DFT results

crystal; space group; method; shear modulus [GPa]; Young's modulus (Y) [GPa]; Poisson's ratio σ; ρ_calc [g/cm^3]; B [GPa]; A^U
La₂Y₃Pt₂; C2/m; DFT (r2SCAN); 23.9; 61.7; 0.29; 7.71; 48.9; 0.05
LaAgIn₂; Cmcm; DFT (r2SCAN); 31.2; 80.6; 0.29; 7.86; 64.4; 0.70
C5H8NO8PSr2; P-1; r2SCAN+rVV10; 18.4; 45.8; 0.24; 2.61; 21.4; 3.5
Ba2CaSe3; P-3m1; r2SCAN+rVV10; 25.9; 65.0; 0.25; 4.71; 44.1; 0.83